Simulation summary

wurtzite zinc(II) oxide (P6₃mc), silver on the zinc site complexed with silicon on the zinc site (AgZn–SiZn), charge +1, C1 symmetry, atom: the defect's Si, with 4 O as neighbours / r2SCAN meta-GGA / single-atom (Einstein) wavenumber (stiffest axis, with all other atoms held): 656 cm-1 / single-atom (Einstein) wavenumber (middle axis, with all other atoms held): 607 cm-1 / single-atom (Einstein) wavenumber (softest axis, with all other atoms held): 602 cm-1
wurtzite gallium(III) nitride (P6₃mc), magnesium on the gallium site (MgGa), charge -1, C3v symmetry, atom: the defect's Mg, with 4 N as neighbours / r2SCAN meta-GGA / single-atom (Einstein) wavenumber (stiffest axis, with all other atoms held): 404 cm-1 / single-atom (Einstein) wavenumber (middle axis, with all other atoms held): 403 cm-1 / single-atom (Einstein) wavenumber (softest axis, with all other atoms held): 386 cm-1
wurtzite aluminium nitride (P6₃mc), boron on the aluminum site complexed with magnesium on the aluminum site (BAl–MgAl), charge 0, Cs symmetry, atom: the defect's B, with 3 N as neighbours / r2SCAN meta-GGA / single-atom (Einstein) wavenumber (stiffest axis, with all other atoms held): 894 cm-1 / single-atom (Einstein) wavenumber (middle axis, with all other atoms held): 781 cm-1 / single-atom (Einstein) wavenumber (softest axis, with all other atoms held): 650 cm-1
hafnium orthosilicate (I4₁/amd), fluorine on the oxygen site complexed with titanium on the hafnium site (FO–TiHf), charge -1, Cs symmetry, atom: the defect's F, with 1 Si and 1 Hf as neighbours / r2SCAN meta-GGA / single-atom (Einstein) wavenumber (stiffest axis, with all other atoms held): 627 cm-1 / single-atom (Einstein) wavenumber (middle axis, with all other atoms held): 287 cm-1 / single-atom (Einstein) wavenumber (softest axis, with all other atoms held): 209 cm-1
zinc blende carborundum, native silicon interstitial (Siᵢ), 3C polytype, charge +4, Td symmetry, atom: the defect's Si, with 4 C and 6 Si as neighbours / r2SCAN meta-GGA / single-atom (Einstein) wavenumber (stiffest axis, with all other atoms held): 561 cm-1 / single-atom (Einstein) wavenumber (middle axis, with all other atoms held): 561 cm-1 / single-atom (Einstein) wavenumber (softest axis, with all other atoms held): 559 cm-1
hexagonal boron nitride, beryllium on the boron site complexed with nitrogen on the boron site (BeB–NB), at the measured lattice, charge 0, Cs symmetry, atom: the defect's N, with 3 N as neighbours / DFT (PBEsol) / single-atom (Einstein) wavenumber (stiffest axis, with all other atoms held): 1116 cm-1
rutile stannic oxide, indium on the tin site complexed with nitrogen on the oxygen site (InSn–NO), charge +4, C1 symmetry, atom: the defect's N, with 2 O as neighbours / r2SCAN meta-GGA / single-atom (Einstein) wavenumber (stiffest axis, with all other atoms held): 987 cm-1 / single-atom (Einstein) wavenumber (middle axis, with all other atoms held): 939 cm-1 / single-atom (Einstein) wavenumber (softest axis, with all other atoms held): 336 cm-1
zinc blende SiGe, sulfur on the silicon site (SSi), an ordered alloy, charge +1, Td symmetry, atom: the defect's S, with 4 Ge as neighbours / RPBE at r2SCAN's lattice (remark: the cell may be too small) / single-atom (Einstein) wavenumber (stiffest axis, with all other atoms held, 64-site cell, one k-point): 214 cm-1
theta-Al2O3 (C2/m), Mg on Al's site next to interstitial H, charge 0, C1 symmetry, atom: the defect's H, with 1 O as neighbours / r2SCAN meta-GGA / single-atom (Einstein) wavenumber (stiffest axis, with all other atoms held): 3201 cm-1 / single-atom (Einstein) wavenumber (middle axis, with all other atoms held): 1204 cm-1 / single-atom (Einstein) wavenumber (softest axis, with all other atoms held): 696 cm-1
polar orthorhombic hafnium dioxide (Pca2₁), silicon on the hafnium site complexed with strontium on the hafnium site (SiHf–SrHf), charge -2, C1 symmetry, atom: the defect's Si, with 4 O as neighbours / r2SCAN meta-GGA / single-atom (Einstein) wavenumber (stiffest axis, with all other atoms held): 624 cm-1 / single-atom (Einstein) wavenumber (middle axis, with all other atoms held): 569 cm-1 / single-atom (Einstein) wavenumber (softest axis, with all other atoms held): 527 cm-1
hafnium zirconate (Pc), silicon on the hafnium site complexed with an oxygen monovacancy (SiHf–VO), polar orthorhombic phase, Hf and Zr in alternate (001) planes, charge -1, at a 3-fold site of O, C1 symmetry, atom: the defect's Si, with 2 O as neighbours / RPBE at r2SCAN's lattice / single-atom (Einstein) wavenumber (stiffest axis, with all other atoms held): 430 cm-1
cubic yttrium(III) oxide, aluminum on the yttrium site complexed with fluorine on the oxygen site (AlY–FO), charge 0, C1 symmetry, atom: the defect's F, with 3 Y and 1 O as neighbours / r2SCAN meta-GGA / single-atom (Einstein) wavenumber (stiffest axis, with all other atoms held): 398 cm-1 / single-atom (Einstein) wavenumber (middle axis, with all other atoms held): 273 cm-1 / single-atom (Einstein) wavenumber (softest axis, with all other atoms held): 205 cm-1
C (Fd-3m), S on C's site next to S on C's site, charge +2, C3v symmetry, atom: the defect's S with the shorter distance to its nearest C, with 3 C and 1 S as neighbours / HSE06 at r2SCAN's lattice / single-atom (Einstein) wavenumber (stiffest axis, with all other atoms held): 749 cm-1
zinc-blende GaAs (F-43m), N on As's site next to Te on As's site, charge +1, Cs symmetry, atom: the defect's N, with 4 Ga as neighbours / r2SCAN meta-GGA / single-atom (Einstein) wavenumber (stiffest axis, with all other atoms held): 469 cm-1 / single-atom (Einstein) wavenumber (middle axis, with all other atoms held): 433 cm-1 / single-atom (Einstein) wavenumber (softest axis, with all other atoms held): 429 cm-1
CuAu-I ordered InGaAs₂ (P-4m2), silicon on the gallium site complexed with zinc on the gallium site (SiGa–ZnGa), In and Ga in alternate (001) planes (the real alloy is mostly random), charge 0, Cs symmetry, atom: the defect's Si, with 4 As as neighbours / r2SCAN meta-GGA / single-atom (Einstein) wavenumber (stiffest axis, with all other atoms held): 338 cm-1 / single-atom (Einstein) wavenumber (middle axis, with all other atoms held): 320 cm-1 / single-atom (Einstein) wavenumber (softest axis, with all other atoms held): 318 cm-1
c-indium sesquioxide, zirconium on the indium site complexed with a native oxygen interstitial (Zr_{In}–Oᵢ), charge -1, C1 symmetry, atom: the defect's O, with 1 Zr, 3 In and 6 O as neighbours / r2SCAN meta-GGA / single-atom (Einstein) wavenumber (stiffest axis, with all other atoms held): 608 cm-1 / single-atom (Einstein) wavenumber (middle axis, with all other atoms held): 510 cm-1 / single-atom (Einstein) wavenumber (softest axis, with all other atoms held): 324 cm-1